Simulation summary

crystal; symmetry; case; theory; remark; result
zinc-blende boron arsenide; -; cobalt interstitial migration, q = 0, unpaired electrons: 1; RPA+ on HSE06's orbitals; this method missed its lab check; migration barrier (in all three dimensions) 1.46 eV
Ba3Sr3As2P4; P-62m; Ba migration by the vacancy mechanism, charge: 2, path: the easiest; HSE06 on a learned potential's paths; -; migration barrier 1.13 eV
gallium arsenide; -; iron interstitial migration, q = +1, unpaired electrons: 3; r2SCAN; The search reached its limit of time before it had tried every likely hop, so a lower path is likelier than usual; migration barrier (in all three dimensions) 0.39 eV
AlN; -; Ga migration by the vacancy mechanism, wurtzite, on Al's site, paired with a vacancy of Al, charge -3; HSE06; this method missed its lab check; migration barrier (within the (0 0 1) plane) 2.22 eV